Computed values

bare germanium (001) wafer surface, 2×1 reconstructed, reaction SnH4(g) → SnH3* + H* (dissociative adsorption; SnH3 goes to the Ge atom and H to the Sn atom) at neighbouring atoms of two dimers in one row (bare Ge and bare Sn), 2.56 nm² surface cell / r2SCAN+rVV10 / length of the newly formed Sn-Ge bond in the product: 3.04 angstrom / length of the newly formed H-Sn bond in the product: 1.74 angstrom